crystal & symmetry & system & theory & remark & result \\
\hline
TaRh$_2$ & I4$_1$/amd & (001) surface, t$_{film}$ = 12.0 Å & r2SCAN & - & density of electronic states g(E) within roughly 0.2 eV on either side of the Fermi level 0.531 states/eV per atom \\
Au$_3$Cu$_2$Ge & P4/mmm & arsenic substitutional on germanium, site fraction 1/4 & HSE06 & doubtful: it relaxed to a cell whose proportions differ from the given one's by over 8% & density of electronic states g(E) within roughly 0.4 eV on either side of the Fermi level 0.262 states/eV per atom \\
NaAlSe2 & C2/c & (010) surface, 4.4 Å film & HSE06 & - & calculated E$_{gap}$ 3.96 eV \\
FrPbSb & C2/m & tellurium substitutional on antimony, site fraction 1/12 & r2SCAN+rVV10 & - & density of electronic states g(E) within roughly 0.4 eV on either side of the Fermi level 0.174 states/eV per atom \\
FePd$_2$Ni$_6$ & C2/m & (010) surface, t$_{film}$ = 5.3 Å & HSE06 & - & E$_{vac}$ − E$_F$ 4.26 eV \\
MgSn$_2$ZnO$_4$ & Pm & nitrogen substitutional on oxygen (site 1 of 4), site fraction 1/16 & LDA & doubtful: the moment doesn't fit the electron count, so bands are partly filled on this k-mesh & cell spin magnetic moment 0.801 μB; maximum site-projected spin moment 0.149 μB \\
BaW2O6 & C2/m & V substituting for W, 1 in 8 & HSE06 & - & calculated largest spacing between adjacent energy levels near the Fermi level 1.935 eV; calculated occupied-unoccupied gap 0.789 eV; cell spin magnetic moment 1 μB; maximum site-projected spin moment 1.307 μB \\
Ta2W2C3Si & C2/m & (010) surface, 7.7 Å film & HSE06 & - & E$_{vac}$ − E$_F$ 4.36 eV \\